formula & case & functional & remark & result \\
\hline
polar orthorhombic (Pca21) Hf$_{0.5}$Zr$_{0.5}$O$_{2}$ with N on 3.12% of the anion sites and compensating vacancies on 1.56% of the O sites & (111) film with ε$_{xx}$ = ε$_{yy}$ = +2% in the film plane, one Hf$_{16}$Zr$_{16}$O$_{61}$N$_{2}$ SQS supercell, homogeneous reversal via space group Pbcm, O atoms traversing the cation planes & r²SCAN+rVV10 & not checked against measurements & polarization reversal barrier 177.1 meV per formula unit; energy difference between the reversed and initial states at fixed dopant positions 11.8 meV per formula unit; ferroelectric polarization P$_{s}$ along c, half of the total reversal 2P_s 70.6 μC/cm2; out-of-plane spontaneous polarisation 40.2 μC/cm2 \\
wurtzite AlN with Y on 8.33% of the cation sites & (0001) film at 0% biaxial strain, one quasi-random Al44Y4N48 cell, lowest unconstrained path found for polarization reversal in 48 formula units & PBEsol & not checked against measurements & polarization reversal barrier 73.8 meV per formula unit \\